second transition state in the aqueous cleavage of the Si-Si bond of SiH3-SiH3 (a cluster model of silicon) by water (helped by F⁻), 3 further explicit waters, etchant at 1 mol/L, direct path with no adduct; at this point: 3 H transfers
functional: ωB97M-V/SMD//B3LYP-D4
q_IAO(central Si): 1.01 e
IAO charge on the leaving Si: -0.05 e